First-principles data

Compound & Case & Method & Remark & d(Ir–C) to the closest C atom [Å] & Iridium–carbon separation for the 2nd through 4th closest neighboring carbon atoms [Å] \\
\hline
cubic diamond (carbon) & point defect Ir$_\text{C}$, defect charge of -1 & HSE06 & from a small supercell, whose images affect the defect strongly & 1.82 & 1.86 \\